| crystal | symmetry | case | theory | remark | direction-averaged hole mass m_h (harmonic mean) [m0] |
|---|---|---|---|---|---|
| Sc5In2N7 | I4/mmm | +1% biaxial strain in the (110) plane | r²SCAN | doubtful | 0.401 |
| ilmenite CdO₃Ti | - | - | GGA-PBE | doubtful | 1.692 |